Relaxed structures from a DFT study of these cases:
- C on O's site with added H near the interface of amorphous HfO2 on amorphous InGa3Zn2O8
- C on O's site near the interface of amorphous HfO2 on amorphous InGa3Zn2O8

They can include metastable forms and reference structures, such as a clean host or a free molecule. Learned potentials proposed many of the starting structures, and made any amorphous part.

A periodic cell (CGa30Hf40In10O159Zn20, charge +1, net moment 1 μB), relaxed in r2SCAN:
260
Lattice="11 0 0 0 11 0 0 0 25.96" pbc="T T T"
O 6.279 8.387 0
Ga 0.854 4.846 0.19
O 0.618 1.335 0.395
Ga 1.796 9.37 0.567
O 4.503 5.738 0.732
O 4.287 10.992 0.67
O 0.486 8.092 0.835
O 10.258 5.848 0.949
O 3.434 8.46 0.912
Zn 4.76 1.894 0.993
In 9.726 2.44 1.098
O 7.687 9.965 1.311
Zn 7.27 0.851 1.714
O 1.814 5.522 1.673
O 7.169 5.869 1.707
Zn 7.072 7.977 1.784
In 9.775 9.809 1.837
O 1.029 10.376 1.963
Ga 1.392 1.299 2.143
O 6.21 2.63 2.141
Zn 5.695 4.583 2.078
Ga 4.492 9.782 2.101
O 3.146 2.034 2.187
Ga 0.491 6.789 2.269
O 0.577 3.038 2.39
O 9.013 7.797 2.362
O 9.328 0.86 2.479
Ga 8.884 5.628 2.529
In 3.451 6.779 2.45
O 8.897 3.736 2.563
Zn 2.61 3.851 2.696
O 5.223 8.089 2.856
O 5.765 0.066 3.005
O 1.697 7.865 3.159
O 4.217 4.923 3.373
O 3.337 10.168 3.493
Zn 7.544 2.87 3.618
O 10.578 5.814 3.564
Zn 4.038 1.017 3.709
Ga 1.498 9.668 3.751
Ga 0.136 4.08 3.881
O 10.287 9.649 4.017
O 1.159 0.77 4.089
O 8.167 6.069 4.288
In 10.071 0.809 4.512
In 9.043 7.963 4.529
Ga 6.734 10.675 4.5
O 1.872 4.279 4.564
Ga 5.421 7.903 4.708
O 7.08 8.908 4.734
O 8.003 1.019 4.934
O 3.447 6.926 4.894
O 10.215 2.995 5.051
O 6.594 3.564 5.098
Ga 3.429 5.077 5.147
O 3.669 1.975 5.275
Ga 7.201 5.202 5.533
O 1.609 9.341 5.619
O 5.878 6.448 5.7
O 5.866 0.285 6.015
In 1.891 1.268 6.036
Zn 5.042 2.928 6.15
Ga 2.745 8.044 6.157
O 4.563 8.722 6.341
O 9.693 7.926 6.528
O 10.797 0.351 6.582
Zn 0.001 9.335 6.704
Ga 7.437 1.207 6.757
Ga 10.42 3.445 6.814
O 4.034 4.542 6.818
Ga 4.745 10.4 7.131
O 7.93 5.214 7.248
O 1.031 2.69 7.319
O 3.047 0.052 7.429
O 10.505 5.181 7.375
Zn 5.676 7.26 7.383
O 6.287 2.399 7.59
O 9.051 2.38 7.591
Ga 9.112 6.614 7.699
O 2.005 7.47 7.749
O 8.269 10.814 7.746
Ga 9.876 0.686 8.193
Zn 0.921 5.915 8.299
O 7.394 7.59 8.312
O 5.773 10.272 8.648
In 7.664 3.728 8.703
Ga 4.132 4.704 8.72
O 0.429 9.813 8.674
O 4.496 6.718 8.794
Ga 7.478 9.41 8.783
Ga 2.209 10.357 8.918
Zn 1.71 2.662 9.04
Zn 5.416 1.743 9.191
O 3.706 2.914 9.155
O 10.101 6.933 9.369
Ga 2.866 7.418 9.482
O 5.907 4.691 9.552
O 2.37 5.467 9.577
O 3.447 9.209 9.658
O 1.909 0.796 9.988
O 9.879 1.06 10.025
Ga 10.743 8.684 10
O 8.969 9.422 10.003
O 7.155 2.205 10.117
In 6.139 6.671 10.203
O 8.636 4.521 10.504
O 6.512 8.77 10.521
O 1.361 7.796 10.622
Ga 4.962 9.937 10.572
O 4.851 0.757 10.695
O 1.025 3.172 10.754
Ga 8.288 1.083 10.994
Ga 9.501 6.087 11.016
Zn 0.427 0.429 11.121
In 3.28 1.956 11.218
Ga 1.803 4.829 11.332
Zn 7.263 3.639 11.629
Ga 8.085 9.085 11.623
O 4.583 6.644 11.653
O 3.395 3.945 11.757
O -0.001 5.319 11.768
O 0.036 9.553 11.818
In 10.335 3.146 12.148
C 8.344 7.231 12.234
O 7.683 10.783 12.197
O 7.09 6.717 12.303
O 4.797 9.521 12.364
O 8.375 2.188 12.509
Ga 4.585 5.04 12.504
Ga 1.219 8.025 12.489
O 10.991 1.231 12.831
O 2.842 0.874 12.923
O 2.11 6.264 12.873
Zn 5.506 7.872 12.949
O 6.078 4.096 12.962
O 1.205 3.598 13.47
Zn 10.399 10.366 13.462
O 10.8 7.442 13.574
Zn 3.602 10.2 13.611
O 9.663 4.271 13.833
Hf 0.338 5.467 13.939
O 2.26 8.647 13.961
Hf 7.421 0.87 14.115
Hf 1.595 1.798 14.166
O 4.272 5.257 14.372
Zn 9.134 7.444 14.522
O 5.759 2.045 14.741
Hf 3.209 6.94 14.719
O 8.921 10.678 14.685
O 5.035 7.909 14.817
O 0.552 10.758 15.018
Hf 5.698 4.036 15.059
O 6.151 10.623 15.244
O 8.504 2.138 15.344
O 1.722 5.677 15.432
O 3.074 2.441 15.496
O 3.326 10.59 15.502
O 7.301 5.067 15.602
O 10.099 5.948 15.665
O 0.465 2.089 15.845
Hf 9.114 4.106 15.827
O 8.026 8.045 15.911
Hf 9.946 0.819 16.113
Hf 4.609 0.996 16.127
Hf 1.613 9.468 16.157
Hf 6.175 8.856 16.37
O 2.806 7.749 16.574
O 0.047 8.107 16.688
O 10.958 4.091 17.042
O 5.387 3.93 17.05
Hf 0.688 6.192 17.119
Hf 1.847 2.982 17.17
O 5.514 7.16 17.482
O 10.102 10.362 17.493
O 5.963 1.188 17.613
O 8.422 4.227 17.728
Hf 9.15 8.469 17.689
Hf 6.822 5.564 17.823
O 9.527 1.802 17.886
O 3.502 1.853 17.889
O 7.481 9.624 17.87
O 4.945 9.691 17.885
O 2.109 10.165 17.873
O 2.184 4.814 18.034
Hf 3.724 8.049 18.443
O 1.054 1.832 18.618
O 8.248 6.828 18.58
Hf 5.274 2.808 18.83
Hf 10.066 3.616 18.906
O 10.748 5.738 18.907
O 1.674 7.487 18.947
Hf 6.395 10.898 19.2
Hf 10.056 0.389 19.264
Hf 2.662 0.511 19.339
O 6.081 4.728 19.453
O 10.14 8.421 19.496
O 3.865 6.433 19.669
O 6.917 2.064 19.804
Hf 1.783 5.602 19.938
O 4.626 0.913 19.983
O 3.249 9.401 20.063
O 8.339 10.768 20.087
O 0.768 10.769 20.177
O 8.852 4.515 20.255
O 4.167 3.425 20.441
O 0.711 3.906 20.353
Hf 9.459 6.489 20.433
O 9.846 2.058 20.464
Hf 0.971 8.753 20.486
O 6.117 9.722 20.912
O 2.353 1.592 21.154
Hf 4.742 5.304 21.204
O 0.406 6.789 21.248
Hf 7.611 3.24 21.283
O 8.031 7.665 21.278
Hf 0.545 2.28 21.544
O 2.659 5.593 21.752
Hf 8.081 9.608 21.794
Hf 4.354 9.034 21.869
O 10.241 9.454 21.906
Hf 4.2 2.003 22.022
O 6.64 4.888 21.992
O 5.282 7.169 22.017
O 2.273 8.434 22.131
O 6.218 2.135 22.502
O 9.148 5.724 22.461
O 4.219 10.953 22.521
O 8.701 2.807 22.933
O 4.235 3.969 22.91
Hf 7.234 6.665 22.942
O 0.472 3.466 23.137
Hf 1.623 6.763 23.082
O 0.414 0.923 23.236
O 7.185 8.695 23.472
O 8.646 10.755 23.467
Hf 10.631 10.143 23.718
Hf 9.651 4.377 23.866
O 3.163 1.71 24.021
O 0.322 8.205 23.957
O 4.263 8.916 24.013
Hf 7.096 2.201 24.407
O 3.09 6.358 24.407
O 0.305 5.79 24.512
O 5.786 5.961 24.464
Hf 3.919 10.855 24.564
O 6.064 0.307 24.686
Hf 1.261 2.166 24.676
O 8.466 6.584 24.725
Hf 4.131 4.477 24.799
O 8.015 3.94 25.042
O 1.923 10.305 24.969
Hf 7.484 9.948 25.141
O 5.414 2.999 25.404
Hf 10.18 7.359 25.388
Hf 4.625 7.453 25.357
O 10.66 3.497 25.529
O 2.319 3.815 25.482
O 9.581 9.413 25.486
Zn 7.198 5.49 25.809
O 8.2 1.291 25.889

A periodic cell (CGa30Hf40In10O159Zn20, charge +2), relaxed in r2SCAN:
260
Lattice="11 0 0 0 11 0 0 0 25.96" pbc="T T T"
Ga 0.85 4.854 0.189
O 0.594 1.314 0.367
Ga 1.794 9.343 0.54
O 4.492 5.732 0.715
O 4.311 10.983 0.66
O 0.574 7.988 0.776
O 10.226 5.827 0.949
O 3.444 8.457 0.902
Zn 4.733 1.896 0.957
In 9.693 2.429 1.059
O 7.644 9.966 1.328
Zn 7.222 0.839 1.734
O 1.789 5.504 1.689
O 7.149 5.862 1.678
Zn 7.058 7.959 1.773
In 9.742 9.827 1.831
O 0.97 10.334 1.921
Ga 1.355 1.282 2.119
O 6.16 2.608 2.133
Zn 5.67 4.578 2.066
Ga 4.5 9.763 2.091
O 3.112 2.023 2.151
Ga 0.452 6.771 2.27
O 9.032 7.814 2.312
O 0.537 3.019 2.36
In 3.419 6.786 2.415
O 9.296 0.855 2.465
O 8.839 3.692 2.53
Ga 8.857 5.571 2.482
Zn 2.586 3.838 2.667
O 5.204 8.064 2.86
O 5.742 0.039 3.058
O 1.646 7.846 3.182
O 4.185 4.939 3.356
O 3.299 10.162 3.43
Zn 7.505 2.819 3.604
O 10.521 5.79 3.555
Zn 4.013 1.008 3.654
Ga 1.481 9.661 3.711
Ga 0.109 4.06 3.85
O 1.129 0.743 4.045
O 10.276 9.626 4.057
O 8.083 6.052 4.211
In 10.029 0.812 4.47
O 1.835 4.272 4.527
In 9.008 7.917 4.465
Ga 6.676 10.604 4.56
Ga 5.387 7.837 4.718
O 7.048 8.835 4.735
O 7.94 0.971 4.935
O 3.425 6.966 4.891
O 10.147 2.967 4.984
O 6.513 3.524 5.051
Ga 3.372 5.106 5.103
O 3.661 1.865 5.276
Ga 7.135 5.162 5.449
O 1.681 9.443 5.62
O 5.813 6.38 5.722
In 1.918 1.081 6.022
Zn 4.976 2.905 6.124
O 5.918 0.088 6.189
Ga 2.746 8.077 6.177
O 9.729 7.844 6.439
O 4.567 8.652 6.445
O 10.736 0.313 6.497
Zn 10.937 9.332 6.475
Ga 10.403 3.347 6.744
Ga 7.431 1.142 6.768
O 3.909 4.506 6.761
O 7.929 5.135 7.132
O 0.97 2.523 7.276
O 10.515 5.081 7.288
Zn 5.684 7.196 7.426
Ga 4.835 10.248 7.359
O 3.165 0.018 7.522
O 6.236 2.326 7.543
O 9.015 2.312 7.552
Ga 9.111 6.515 7.571
O 1.984 7.439 7.744
O 8.269 10.752 7.764
Ga 9.894 0.62 8.149
Zn 0.893 5.846 8.245
O 7.465 7.525 8.198
O 0.432 9.811 8.502
In 7.6 3.68 8.57
Ga 3.926 4.665 8.637
O 4.489 6.653 8.847
Ga 7.675 9.261 8.752
O 5.884 9.838 8.935
Ga 2.178 10.343 8.907
Zn 1.521 2.588 9.03
O 3.472 2.897 9.104
Zn 5.288 2.051 9.22
O 10.137 6.814 9.218
O 5.68 4.403 9.323
Ga 2.848 7.396 9.465
O 2.286 5.495 9.602
Ga 10.787 8.527 9.644
O 3.4 9.189 9.669
O 9.119 9.353 9.926
O 1.799 0.72 10.014
O 9.863 1.044 9.97
O 7.149 2.24 10.093
In 6.166 6.234 10.171
O 8.125 4.916 10.325
O 4.737 0.819 10.556
O 1.282 7.915 10.598
Ga 4.868 10.014 10.557
O 1.028 3.116 10.791
Ga 8.284 1.11 10.946
Ga 9.395 6.162 10.944
O 7.112 7.852 10.998
Zn 0.322 0.391 11.141
In 3.135 1.953 11.201
Ga 1.76 4.798 11.385
Zn 7.265 3.622 11.597
O 3.417 3.942 11.71
O 10.825 5.235 11.677
O 4.802 6.564 11.765
Ga 8.921 9.279 11.828
C 8.187 7.5 11.896
O 10.838 9.622 11.968
O 7.833 10.772 12.151
In 10.36 3.138 12.265
O 4.933 9.52 12.281
O 8.418 2.251 12.439
Ga 1.118 7.992 12.478
Ga 4.557 4.983 12.592
O 2.073 6.247 12.762
O 0.005 1.216 12.864
Zn 5.773 7.893 12.924
O 2.837 0.874 12.955
O 6.146 4.144 12.959
O 7.598 7.02 13.064
O 1.224 3.666 13.4
O 10.667 7.395 13.453
Zn 3.664 10.165 13.56
Zn 10.575 10.4 13.7
O 9.638 4.315 13.893
Hf 0.274 5.561 13.931
O 2.237 8.651 13.884
Hf 7.43 0.827 14.127
Hf 1.573 1.858 14.167
O 4.31 5.225 14.453
O 5.743 2.059 14.717
Zn 8.554 6.727 14.72
Hf 3.265 6.972 14.677
O 8.968 10.689 14.734
O 5.051 7.96 14.777
Hf 5.86 4.064 15.05
O 6.203 10.636 15.236
O 0.692 10.95 15.181
O 8.423 2.119 15.359
O 1.714 5.762 15.38
O 2.976 2.375 15.544
O 3.446 10.52 15.482
O 7.463 5.114 15.566
O 0.185 2.372 15.658
O 10.134 5.914 15.729
Hf 9.347 3.942 15.92
Hf 4.631 1.013 16.122
O 7.982 7.977 16.052
Hf 9.937 0.86 16.151
Hf 1.697 9.486 16.191
Hf 6.187 8.863 16.406
O 2.863 7.75 16.547
O 0.111 8.156 16.691
O 5.507 3.945 17.021
Hf 0.762 6.256 17.133
Hf 1.862 3.028 17.195
O 0.06 4.14 17.167
O 5.531 7.164 17.484
O 10.152 10.398 17.514
O 5.974 1.193 17.603
O 8.494 4.272 17.712
Hf 9.184 8.507 17.686
Hf 6.899 5.609 17.832
O 3.544 1.917 17.911
O 9.537 1.868 17.887
O 4.996 9.688 17.94
O 7.529 9.693 17.863
O 2.216 10.148 17.889
O 2.28 4.849 18.027
O 1.07 1.763 18.512
Hf 3.76 8.061 18.456
O 8.292 6.868 18.624
Hf 5.322 2.844 18.816
O 10.797 5.785 18.934
O 1.713 7.508 18.933
Hf 10.095 3.668 18.973
Hf 6.44 10.927 19.217
Hf 10.103 0.419 19.273
Hf 2.718 0.53 19.346
O 6.125 4.764 19.439
O 10.181 8.459 19.505
O 3.894 6.462 19.692
O 6.958 2.091 19.787
Hf 1.824 5.627 19.943
O 4.665 0.936 19.991
O 3.276 9.417 20.082
O 8.386 10.804 20.104
O 0.814 10.796 20.171
O 0.78 3.897 20.315
O 8.863 4.556 20.267
O 4.226 3.45 20.438
Hf 9.495 6.54 20.443
O 9.897 2.091 20.471
Hf 1.007 8.782 20.5
O 6.158 9.761 20.936
O 2.381 1.634 21.124
Hf 4.765 5.325 21.22
O 0.448 6.816 21.25
Hf 7.62 3.267 21.29
O 8.064 7.707 21.289
Hf 0.578 2.303 21.572
O 2.681 5.608 21.76
Hf 8.122 9.644 21.812
Hf 4.383 9.054 21.872
O 10.286 9.5 21.913
Hf 4.225 2.023 22.018
O 6.661 4.907 22.001
O 5.319 7.194 22.021
O 2.294 8.454 22.151
O 9.181 5.75 22.447
O 6.24 2.145 22.489
O 4.218 10.972 22.516
O 8.71 2.841 22.934
O 4.25 3.978 22.905
Hf 7.266 6.691 22.937
O 0.487 3.502 23.138
Hf 1.63 6.78 23.089
O 0.447 0.943 23.228
O 7.245 8.707 23.495
O 8.685 10.777 23.495
Hf 10.668 10.162 23.741
Hf 9.644 4.415 23.887
O 0.298 8.206 23.947
O 3.169 1.724 24.026
O 4.289 8.928 24.008
Hf 7.103 2.196 24.401
O 3.103 6.367 24.4
O 0.314 5.801 24.523
O 5.796 5.963 24.452
Hf 3.921 10.864 24.556
O 6.061 0.311 24.657
Hf 1.265 2.19 24.681
O 8.492 6.504 24.71
Hf 4.132 4.485 24.797
O 1.919 10.29 24.95
O 8.043 3.896 25.092
Hf 7.492 9.976 25.157
Hf 4.644 7.456 25.342
O 5.421 3.004 25.389
Hf 10.174 7.366 25.395
O 10.669 3.497 25.52
O 2.325 3.825 25.493
O 9.597 9.414 25.524
Zn 7.182 5.457 25.789
O 8.178 1.247 25.885
O 6.298 8.381 25.946

A periodic cell (CGa30Hf40In10O159Zn20, charge +2), relaxed in r2SCAN:
260
Lattice="11 0 0 0 11 0 0 0 25.96" pbc="T T T"
O 6.312 8.39 0.002
Ga 0.872 4.845 0.209
O 0.594 1.295 0.346
Ga 1.812 9.329 0.556
O 4.505 5.732 0.733
O 4.295 10.983 0.653
O 0.603 7.971 0.779
O 3.462 8.456 0.912
Zn 4.75 1.888 0.986
O 10.259 5.822 0.956
In 9.683 2.45 1.065
O 7.679 9.957 1.347
Zn 7.253 0.85 1.732
O 1.814 5.497 1.707
O 7.164 5.87 1.703
Zn 7.085 7.966 1.786
In 9.764 9.834 1.843
O 0.995 10.341 1.925
Ga 1.36 1.284 2.098
O 6.204 2.624 2.138
Zn 5.689 4.579 2.089
Ga 4.496 9.773 2.089
O 3.119 2.011 2.15
O 0.543 3.017 2.345
Ga 0.481 6.773 2.283
O 9.059 7.795 2.33
O 9.309 0.881 2.466
Ga 8.878 5.622 2.519
In 3.439 6.775 2.456
O 8.891 3.733 2.57
Zn 2.594 3.821 2.674
O 5.222 8.08 2.85
O 5.745 0.063 2.998
O 1.67 7.871 3.166
O 4.194 4.895 3.36
O 3.315 10.166 3.456
Zn 7.535 2.866 3.625
O 10.557 5.802 3.576
Zn 4.012 1.009 3.68
Ga 1.48 9.682 3.725
Ga 0.093 4.051 3.838
O 1.142 0.772 4.047
O 10.265 9.667 4.015
O 8.121 6.099 4.252
In 10.053 0.822 4.491
O 1.827 4.209 4.54
In 9.045 7.965 4.5
Ga 6.721 10.673 4.484
Ga 5.439 7.911 4.691
O 7.089 8.912 4.712
O 7.981 1.026 4.918
O 3.409 6.893 4.852
O 10.172 2.99 5.033
O 6.564 3.585 5.082
Ga 3.363 5.05 5.105
O 3.667 1.976 5.243
Ga 7.16 5.23 5.499
O 1.593 9.369 5.59
O 5.851 6.474 5.721
O 5.864 0.257 6.012
In 1.874 1.313 5.994
Zn 5.02 2.946 6.127
Ga 2.707 8.041 6.074
O 4.513 8.732 6.276
O 10.778 0.371 6.545
O 9.691 7.927 6.498
Zn 10.976 9.357 6.647
Ga 7.432 1.18 6.742
Ga 10.369 3.44 6.792
O 3.955 4.541 6.772
Ga 4.713 10.394 7.106
O 7.945 5.205 7.183
O 0.983 2.695 7.305
O 3.031 0.087 7.392
O 10.474 5.165 7.389
Zn 5.564 7.312 7.381
O 6.263 2.359 7.554
O 9.021 2.375 7.602
Ga 9.107 6.609 7.652
O 1.972 7.469 7.676
O 8.264 10.812 7.753
Ga 9.891 0.668 8.181
Zn 0.902 5.922 8.253
O 7.385 7.559 8.257
In 7.573 3.753 8.618
O 0.383 9.866 8.63
O 5.751 10.102 8.601
Ga 4.015 4.71 8.655
Ga 7.485 9.37 8.742
O 4.476 6.776 8.857
Ga 2.172 10.415 8.87
Zn 1.611 2.662 9.036
O 3.612 2.901 9.088
Zn 5.396 1.84 9.175
O 5.761 4.62 9.297
O 10.082 6.977 9.328
Ga 2.811 7.473 9.39
O 2.331 5.494 9.542
O 3.379 9.247 9.608
O 1.879 0.816 9.978
O 9.906 1.077 10.02
In 6.328 6.518 10.011
Ga 10.72 8.729 9.958
O 8.941 9.447 9.986
O 7.163 2.362 10.15
O 8.102 5.058 10.447
O 6.516 8.674 10.541
Ga 4.956 9.892 10.485
O 4.841 0.727 10.568
O 1.323 7.821 10.576
O 1.113 3.169 10.819
Ga 8.289 1.164 10.921
Ga 9.495 6.185 10.98
In 3.313 2.031 11.104
Zn 0.452 0.446 11.159
Ga 1.831 4.889 11.335
Ga 8.014 9.226 11.6
O 3.479 4.047 11.67
O 10.91 5.255 11.701
Zn 7.379 3.721 11.759
O 5.299 6.443 11.803
O 0.024 9.585 11.784
O 7.52 10.928 12.1
In 10.512 3.035 12.291
C 8.435 7.412 12.29
O 4.677 9.444 12.276
O 8.547 2.225 12.439
Ga 1.181 8.073 12.449
Ga 4.793 4.885 12.541
O 2.07 6.311 12.77
O 3.075 1.076 12.888
O 0.239 1.156 12.98
Zn 5.557 7.921 12.971
O 6.076 3.717 13.121
O 7.711 6.912 13.144
Zn 10.366 10.387 13.433
O 1.233 3.672 13.509
O 10.693 7.47 13.48
Zn 3.536 10.273 13.493
O 9.617 4.273 13.797
Hf 0.235 5.495 13.9
O 2.249 8.669 13.922
Hf 7.364 0.947 14.078
Hf 1.916 1.94 14.234
O 4.254 5.263 14.299
Hf 3.158 6.912 14.646
O 8.813 10.741 14.579
O 4.995 7.874 14.799
O 5.72 1.875 15.002
Zn 9.757 7.876 15.112
Hf 5.301 3.815 15.248
O 0.173 10.299 15.174
O 6.175 10.482 15.167
O 8.539 2.153 15.305
O 1.651 5.725 15.339
O 2.983 10.955 15.296
O 3.203 2.884 15.524
Hf 8.888 4.174 15.732
O 7.027 4.912 15.666
O 10.075 5.904 15.671
O 0.725 1.761 15.872
O 8.12 8.107 16.047
Hf 9.944 0.776 16.074
Hf 1.663 9.47 16.139
Hf 4.724 0.556 16.311
Hf 6.183 8.71 16.294
O 2.731 7.686 16.537
O 10.977 8.069 16.748
O 0.012 3.99 16.968
Hf 0.672 6.134 17.102
Hf 1.879 2.953 17.222
O 5.275 3.941 17.24
O 4.647 9.693 17.273
O 5.5 7.14 17.515
O 9.836 10.373 17.547
O 6.02 1.085 17.748
O 8.439 4.262 17.7
O 9.602 1.825 17.84
O 3.515 1.723 17.874
Hf 6.766 5.491 17.882
Hf 8.967 8.508 17.911
O 2.048 10.176 17.875
O 2.182 4.82 18.013
O 7.206 9.508 18.087
Hf 3.695 8.001 18.407
O 1.065 1.786 18.694
O 8.165 6.779 18.686
Hf 5.268 2.742 18.91
Hf 10.087 3.614 18.852
O 10.742 5.718 18.879
O 1.696 7.498 18.987
Hf 10.195 0.456 19.233
Hf 6.575 0.001 19.432
Hf 2.703 0.465 19.379
O 6.136 4.64 19.556
O 3.882 6.376 19.638
O 10.116 8.354 19.583
O 6.994 2.057 19.857
Hf 1.81 5.602 19.942
O 3.535 9.398 19.948
O 4.681 0.918 20.049
O 8.503 10.761 20.148
O 8.869 4.471 20.226
O 0.837 10.695 20.183
O 0.743 3.911 20.321
O 9.884 2.068 20.463
O 4.138 3.412 20.46
Hf 9.457 6.42 20.459
Hf 0.895 8.706 20.548
O 6.245 9.796 21.071
O 2.366 1.575 21.159
Hf 4.753 5.29 21.228
Hf 7.636 3.281 21.326
O 0.411 6.726 21.277
O 8.093 7.657 21.331
Hf 0.57 2.318 21.545
O 2.688 5.59 21.754
Hf 4.419 9.027 21.859
Hf 8.21 9.593 21.881
O 5.332 7.17 22.002
O 10.346 9.433 21.976
Hf 4.197 1.998 22.065
O 6.638 4.882 22.057
O 2.329 8.41 22.056
O 9.14 5.649 22.434
O 6.218 2.132 22.508
O 4.193 10.938 22.518
O 4.239 3.97 22.928
O 8.69 2.82 22.982
Hf 7.273 6.654 22.962
O 0.471 3.488 23.141
Hf 1.66 6.752 23.096
O 0.46 0.936 23.228
O 7.317 8.665 23.545
O 8.747 10.748 23.527
Hf 10.742 10.152 23.798
Hf 9.642 4.393 23.929
O 3.178 1.699 24.041
O 0.368 8.186 23.972
O 4.3 8.895 24.002
Hf 7.092 2.177 24.415
O 3.127 6.356 24.405
O 0.337 5.778 24.519
O 5.821 5.957 24.483
Hf 3.927 10.831 24.557
O 6.072 0.278 24.651
Hf 1.267 2.188 24.672
O 8.544 6.43 24.709
Hf 4.146 4.479 24.822
O 1.912 10.258 24.945
O 8.063 3.848 25.167
Hf 7.527 9.976 25.18
O 5.424 2.988 25.404
Hf 10.211 7.344 25.402
Hf 4.664 7.45 25.371
O 10.691 3.49 25.538
O 2.34 3.816 25.5
O 9.641 9.392 25.548
Zn 7.209 5.433 25.82
O 8.182 1.208 25.883
